First-principles data

We ran PET-OMat-S (machine-learned potential) on VCo₃Zn₂ (P4/mmm) and found that its lowest optical phonon frequency at Γ (imaginary shown as negative) is 128.1 cm-1.
When Ti₆SeO₅ (P6̄2m) (+2% biaxial strain in the (10-10) plane, other dimensions held) is calculated with PBEsol (remark: without LO-TO splitting), the highest-frequency Γ mode without LO–TO splitting is 443 cm-1.
We ran r2SCAN on SrHfF₆ (Fm3̄m) and found that its conduction-band effective mass is 0.66 mₑ.
We ran r2SCAN on CaAl2C2 (P-3m1) (at 4 GPa) and found that its cell volume per atom is 12.6 Å^3/atom.